Calculated properties

Compound, Functional, Closest C(ads)–Rh(surf) contact [angstrom], Closest O(ads)–Rh(surf) contact [angstrom], Longest C-C bond length in the adsorbate [angstrom], r(C–O) within the adsorbate [angstrom]
CCHCHCCHCHCHCO adsorbed on Rh(211), rev-vdW-DF2, 1.99, 2.08, 1.48, 1.28